{"compound": "HfO2", "system": "recoiling O atom, monoclinic baddeleyite structure, axes a < b < c, β = 99°, bonded to 4 Hf, 192-atom cell at 0 K, kicked along [-1 0.34 0.28], 20° from pointing at a bonded neighbour, on a line that passes 0.7 Å from the Hf atom 2.0 Å ahead, one trajectory after a recoil of 29.7 eV", "method": "RPBE on r2SCAN geometries", "remark": "not checked against measurements", "energy stored in the relaxed damage [eV]": 4.79}
{"compound": "SiC", "space_group": "F-43m", "system": "recoiling C atom, 184-atom simulation box at 0 K, 4 bonded Si neighbours, impulse along [0.75 0.4 1] at 54° to the direction towards one of them, C atom 2.9 Å forward along the recoil axis and 1.0 Å off it", "method": "r2SCAN molecular dynamics", "remark": "not checked against measurements; run without spin, though a magnetic state lies lower", "energy stored in the relaxed damage (after a recoil of 27.1 eV) [eV]": 11.53}